Simulation summary

[rVV10] triclinic C5H3ClN2O2 [P1], under 2 GPa (remark: without LO-TO splitting): ω_max(Γ) = 3155 cm-1